Calculated properties

MoW₃S₇Te (P3m1) by vdW-DF2 -> electron band mass 0.47 m₀
Ba₃GeTe₄ (P4/mmm) by WC -> electron band mass 0.19 m₀
Sc₃Ga₂Al₃P₈ (Cmm2) by LDA -> electron band mass 0.32 m₀
ethylene glycol (C₂H₆O₂) by r2SCAN+D3(BJ) -> electron band mass 1.50 m₀
NaPbRhH₆ (F4̄3m) by r2SCAN -> electron band mass 0.47 m₀
CaF2 (Fm-3m) by r2SCAN -> electron band mass 0.56 m₀
Ga₂Al₂B₃N₇ (Imm2) by r2SCAN -> electron band mass 0.60 m₀
C7H5Br2NO2 (P-1) by r2SCAN (remark: doubtful) -> electron band mass 5.55 m₀
Pb₂CdSn₃S₆ (C2/m) by LDA (remark: doubtful: the gap is so narrow that the bands may be inverted) -> electron band mass 0.15 m₀
ScAsO₄ (P2₁/c) by LDA -> electron band mass 0.52 m₀
Sb3Cl14Br (I4/m) by r2SCAN+rVV10 -> electron band mass 0.39 m₀
BaAl₂Sn₂O₈ (P3̄) by HSEsol -> electron band mass 0.46 m₀
BeCu₂SiS₄ (Ama2) by r2SCAN+D3(BJ) -> electron band mass 0.51 m₀
ZrTi₄O₁₀ (P3̄m1) by r2SCAN (remark: doubtful) -> electron band mass 1.53 m₀
CSe₂ (Pbcn) by HSE06+D3 (remark: doubtful) -> electron band mass 1.25 m₀
thiogallate-type CdAl₂Se₄, (001) biaxial strain, ε_∥ = +1.6%, ε_⊥ = 0 by r2SCAN -> electron band mass 0.21 m₀